Simulation summary

crystal  symmetry  functional  remark  result
Mg4SnGeO8  F-43m  r2SCAN  doubtful  harmonic mean of the directional hole effective masses 0.907 mₑ
In1 S8 Sb2 Y1  C2/m  HSE06+D3(BJ)  -  harmonic mean of the directional hole effective masses 0.612 mₑ; ΔE$_{mix}$ vs. P2/m InSbS$_{4}$ and P2/m YSbS$_{4}$ 10.83 meV/atom
Sc$_{2}$O$_{2}$ClI  P4mm  PBEsol  -  harmonic mean of the directional hole effective masses 0.550 mₑ
Sr$_{2}$Ag$_{2}$LiNaS$_{4}$  Cm  PBEsol  -  harmonic mean of the directional hole effective masses 0.509 mₑ; G$_{H}$ 29.26 GPa; polycrystalline Young's modulus (Hill) 74.31 GPa; maximum zone-centre phonon frequency ω$_{max}$ of the modelled cell 318.3 cm⁻¹; ΔE$_{mix}$ vs. Cm NaLi$_{3}$Sr$_{2}$S$_{4}$ and Cm NaAg$_{3}$Sr$_{2}$S$_{4}$ -11.24 meV/atom; VRH Poisson's ratio 0.270
Al$_{3}$AgLi$_{2}$Te$_{6}$  P31m  r2SCAN  -  harmonic mean of the directional hole effective masses 0.389 mₑ; maximum zone-centre phonon frequency ω$_{max}$ of the modelled cell 344.3 cm⁻¹; ΔE$_{mix}$ vs. P3m1 AgAlTe$_{2}$ and P3m1 LiAlTe$_{2}$ -0.822 meV/atom
HgZnC$_{4}$N$_{4}$Se$_{3}$S  P1  r2SCAN  doubtful  harmonic mean of the directional hole effective masses 2.847 mₑ
GaAlCr$_{2}$S$_{6}$  Cm  LDA  doubtful  harmonic mean of the directional hole effective masses 1.794 mₑ
CuCNSe  R3m  r2SCAN  -  harmonic mean of the directional hole effective masses 0.532 mₑ
AlNaP$_{2}$Se$_{3}$S$_{3}$  P1  r²SCAN+D3(BJ)  doubtful  harmonic mean of the directional hole effective masses 1.140 mₑ
Zn3Ga3Sb2AsS3  Cm  r2SCAN  -  harmonic mean of the directional hole effective masses 0.169 mₑ; maximum zone-centre phonon frequency ω$_{max}$ of the modelled cell 311.1 cm⁻¹; ΔE$_{mix}$ vs. R3m ZnGaAsS and R3m ZnGaSbS 2.988 meV/atom
Sn$_{2}$HfS$_{5}$Se  P3m1  LDA  -  harmonic mean of the directional hole effective masses 0.301 mₑ
In5Sb3Se3  Pmm2  r²SCAN+SOC  doubtful: the gap is so narrow that the bands may be inverted  harmonic mean of the directional hole effective masses 0.095 mₑ